Simulation summary

Formula; System; Method; Remark; Result
rearranged form of fluorinated α-Al2O3(1-102), with terminal F and bridging F, after replacing 3.3 O per nm² by 2 F each; reaction O(surface) + F2(g) → 2 F(surface) + 1/2 O2(g), in-plane supercell area: 1.22 nm2; r²SCAN+rVV10; "not checked against measurements; a rebuilt layer, which a real surface needn't reach"; avg. reaction energy, zero to current coverage -4.93 eV
niobium (110) surface, bare before adsorption, with 1.1 × 10¹⁴ I atoms/cm² adsorbed; reaction I(g) → I(surface), in-plane supercell area: 0.92 nm2; r²SCAN+rVV10; this method missed its lab check; avg. reaction energy, zero to current coverage -4.30 eV
initially clean TiN(100) after adsorption of 8.4 I atoms per nm²; reaction I(g) → I(surface), in-plane supercell area: 0.71 nm2; r²SCAN+rVV10; not checked against measurements; avg. reaction energy, zero to current coverage -2.39 eV
α-quartz SiO2(10-10) with 7.6 vicinal silanols per nm², after replacing 5.3 OH per nm² by F; reaction OH(surface) + 1/2 F2(g) → F(surface) + 1/2 O2(g) + 1/2 H2(g), in-plane supercell area: 1.31 nm2; RPBE//r²SCAN+rVV10; not checked against measurements; avg. reaction energy, zero to current coverage -0.61 eV
iridium (100) surface, bare before adsorption, with 20.4 × 10¹⁴ Cl atoms/cm² adsorbed; reaction Cl(g) → Cl(surface), in-plane supercell area: 1.18 nm2; r²SCAN+rVV10; "this method missed its lab check; a rebuilt layer, which a real surface needn't reach; r2SCAN+rVV10's magnetism here may be an artefact"; avg. reaction energy, zero to current coverage -2.53 eV
initially bare NiSi(010), in the setting Pnma, whose b is the shortest axis, after adsorbing 14.2 O per nm²; reaction O(g) → O(surface), 1.13 nm² cell; RPBE//r²SCAN+rVV10; "not checked against measurements; a rebuilt layer, which a real surface needn't reach; the starting surface has a lower form"; avg. reaction energy, zero to current coverage -6.37 eV
fluorinated anatase TiO2(101), with 5.2 terminal F and 5.2 bridging F per nm², after replacing 3.4 O per nm² by 2 F each; reaction O(surface) + F2(g) → 2 F(surface) + 1/2 O2(g), 1.16 nm² cell; rev-vdW-DF2//r²SCAN+rVV10; "not checked against measurements; a rebuilt layer, which a real surface needn't reach"; avg. reaction energy, zero to current coverage -3.69 eV
rearranged form of bare β-Si3N4(0001), after replacing 2 N by 3 O at 2.7 places per nm²; reaction 2 N(surface) + 3 H2O(g) → 3 O(surface) + 2 NH3(g), in-plane supercell area: 1.50 nm2; HSE06//r²SCAN+rVV10; "not checked against measurements; a rebuilt layer, which a real surface needn't reach; its edge-sharing tetrahedra may be unusually reactive"; mean differential reaction energy over the coverage step from 2.0 per nm² to this coverage -5.26 eV
OH/H-terminated Ge(100)-(2×1), one OH and one H per dimer with the OH all on one side of the row, with 2.3 OH per nm² replaced by F; reaction OH(surface) + HF(g) → F(surface) + H2O(g), in-plane supercell area: 1.28 nm2; rev-vdW-DF2//r²SCAN+rVV10; r2SCAN+rVV10 missed its lab check on metals; "avg. reaction energy, zero to current coverage -0.26 eV; mean differential reaction energy over the coverage step from 1.6 per nm² to this coverage -0.24 eV"
tantalum (110) surface, bare before adsorption, with 1.1 × 10¹⁴ Cl atoms/cm² adsorbed; reaction HCl(g) → Cl(surface) + 1/2 H2(g), in-plane supercell area: 0.92 nm2; rev-vdW-DF2//r²SCAN+rVV10; r2SCAN+rVV10 missed its lab check; avg. reaction energy, zero to current coverage -2.50 eV
initially clean ZrN(100) after adsorption of 7.2 I atoms per nm²; reaction I(g) → I(surface), in-plane supercell area: 0.84 nm2; r²SCAN+rVV10; not checked against measurements; avg. reaction energy, zero to current coverage -3.13 eV
initially bare Mo(100), after adsorbing 10.1 H per nm²; reaction H(g) → H(surface), 0.79 nm² cell; rev-vdW-DF2//r²SCAN+rVV10; "r2SCAN+rVV10 missed its lab check; r2SCAN+rVV10's magnetism here may be an artefact"; avg. reaction energy, zero to current coverage -3.06 eV
initially unpassivated silicon (111), 2×2 adatom model with rest atoms, after adsorbing 2.6 chlorine atoms per nm²; reaction Cl(g) → Cl(surface), in-plane supercell area: 1.53 nm2; rev-vdW-DF2//r²SCAN+rVV10; "r2SCAN+rVV10 missed its lab check on metals; a rebuilt layer, which a real surface needn't reach"; avg. reaction energy, zero to current coverage -4.05 eV
rearranged form of bare monoclinic ZrO2(001), after adsorbing 0.9 HCl per nm²; reaction HCl(g) → HCl(surface, split or whole), 1.07 nm² cell; HSE06//r²SCAN+rVV10; not checked against measurements; avg. reaction energy, zero to current coverage -2.41 eV
initially bare monoclinic WO3(001), after replacing 0.9 O per nm² by 2 Cl each; reaction O(surface) + Cl2(g) → 2 Cl(surface) + 1/2 O2(g), 1.08 nm² cell; r²SCAN+rVV10; not checked against measurements; avg. reaction energy, zero to current coverage 0.13 eV
SrO-terminated, hydroxylated and reconstructed tetragonal SrTiO3(001) surface with two-Sr-bridging OH and lattice OH, after exchanging 3.3 OH per nm² for Cl; reaction OH(surface) + HCl(g) → Cl(surface) + H2O(g), in-plane supercell area: 1.21 nm2; rev-vdW-DF2//r²SCAN+rVV10; not checked against measurements; "avg. reaction energy, zero to current coverage -0.88 eV; mean differential reaction energy over the coverage step from 1.7 per nm² to this coverage -0.77 eV"